Computed values

HSE predicts that Hf₂VC₃ (110) (space group I4/mmm, No. 139) (4.5 Å film) (remark: doubtful: it includes the strain energy of another functional's geometry) has a surface energy per unit area of 1.58 J/m^2.
GGA-PBEsol gives ordered CdS₀.₅Te₀.₅ (010) (space group Pmc2₁, No. 26) (7.5 Å film) a surface energy per unit area of 0.26 J/m^2.
MACE-MPA-0 (machine-learned potential) gives the (110) surface of Sc2HfIn3 (space group P4/mmm) (6.7 Å film) a surface energy per unit area of 1.07 J/m^2.
HSE gives CoCu₂Al₃ (112̄0) (space group P3m1, No. 156) (5.4 Å film) (remark: doubtful: it includes the strain energy of another functional's geometry) a surface energy per unit area of 1.27 J/m^2.
GGA-PBEsol gives the (101) surface of SrRu2Ge2 (space group I4/mmm) (11.9 Å film) a surface energy per unit area of 1.74 J/m^2.
HSE predicts that Ca₂AsI (112̄0) (space group R3̄m, No. 166) (8.7 Å film) has a surface energy per unit area of 0.68 J/m^2.
r²SCAN predicts that Zr₃Ir₂PdAl₃ (101̄0) (space group P6̄2m, No. 189) (6.2 Å film) has a surface energy per unit area of 2.25 J/m^2.
PET-OMat-S (machine-learned potential) predicts that Nb₂Te₃ (110) (space group P2₁/m, No. 11) (9.5 Å film) has a surface energy per unit area of 0.80 J/m^2.